Simulation summary

Crystal; Symmetry; Method; Remark; Mixing energy relative to Ba2TiZrO6 and Sr2TiZrO6 in the P4/mmm structure [meV per atom]
orthorhombic Ba1 O6 Sr1 Ti1 Zr1; Pmmm, #47; rigid-ion Morse (force field); doubtful: the cell and its end members may not have kept one structure; 1.152